| Formula | Space group | System | Theory | Remark | Result | lab value |
|---|---|---|---|---|---|---|
| InGa2AsSb2 | P3m1 | - | GGA-PBEsol | - | volume 28.4 Å^3/atom | - |
| Rb3TlGa4Se4Te4 | C222 | - | GGA-PBEsol | - | average distance d_avg from Rb to the 10 nearest atoms 3.542 angstrom | - |
| thorium hexaboride | Pm-3m | neutral vacancy on the boron sublattice (VB), 28-atom host supercell | r²SCAN | - | avg. 1NN radial relaxation around the defect (+ outward, − inward) -0.055 angstrom; maximum atomic displacement in the host lattice 0.071 angstrom | - |
| Heusler FeCo2Ge | Fm-3m | (110) surface plane, slab thickness = 8.1 Å | GGA-PBE | - | avg. NN distance rNN 2.423 angstrom; film thickness (nucleus to nucleus) 6.397 angstrom; shortest nearest-neighbor distance 2.377 angstrom | - |
| TiMoC | P3m1 | B substituting for C, 1 in 9 | GGA-PBE | - | DOS within ~0.4 eV of EF 0.656 states/eV per atom | - |
| Hf3TaNb2N6 | P3m1 | sulfur on the nitrogen site (SN) (site 1 of 6), S doping level: 5.56% | r²SCAN | - | length of lattice vector a 3.064 angstrom; unit-cell parameter c 16.80 angstrom; average distance from the dopant site to its 6 nearest neighbors 2.396 angstrom; ΔV/V (per-atom volumes) 2.529 % | - |
| YGaO3 | R-3c | - | HSE06@PBE | - | calculated VBM–CBM gap 5.27 eV | - |
| ordered Cd0.5Zn0.5O | P3m1 | iron on the zinc site (FeZn) (site 2 of 3), 1 out of 9 | PBE0 | doubtful: the moment doesn't fit the electron count, so bands are partly filled on this k-mesh | calculated largest eigenvalue gap in the neighborhood of the Fermi level 0.654 eV; calculated gap between the highest occupied and lowest unoccupied levels 0.000 eV; M_tot per cell 4.999 μB; maximum spin magnetic moment on a single atom 4.120 μB | - |
| Hf3Si3N8 | R3 | - | GGA-PBEsol | - | length of lattice vector a 9.133 angstrom; unit-cell parameter c 6.667 angstrom | - |
| hexagonal close-packed lutetium | - | (0001) surface plane, slab thickness = 16.1 Å | GGA-PBEsol | - | surface energy γ 1.29 J/m2 | - |
| Co2PBr | P-6m2 | - | GGA-PBE | - | length of lattice vector a 3.259 angstrom; unit-cell parameter c 6.308 angstrom | - |
| hexagonal close-packed palladium | - | (10-10) surface plane, slab thickness = 19.2 Å | revPBE | - | surface energy γ 1.18 J/m2 | Pd (fcc, Fm-3m): mean surface energy = 2.1 J/m² |